{"formula": "CuTi₄Se₈", "sg": "F-43m", "xc": "r²SCAN", "mean Bader charge on copper atoms [e]": 0.48, "mean Bader charge on titanium atoms [e]": 1.71, "mean Bader charge on selenium atoms [e]": -0.91}
{"formula": "AgP₁₅", "sg": "P-1", "xc": "r2SCAN+rVV10", "m_h* (DOS) [m₀]": 1.9, "effective DOS N_v (T = 300 K) [cm⁻³]": 6.5e+19, "energy separation ΔE to the next valence band [eV]": 0.21}
{"formula": "Li₂AgBr₃", "sg": "Imm2", "xc": "r2SCAN+rVV10", "formation energy relative to the convex hull [meV/atom]": 35, "cohesive energy [eV atom⁻¹]": 3.08, "ρ_calc [g cm⁻³]": 3.86}
{"formula": "Cu₁₅Al₄Ge", "sg": "P4/mmm", "xc": "r²SCAN", "(ρλ)_max (worst transport axis) [×10⁻¹⁶ Ω m²]": 10.1}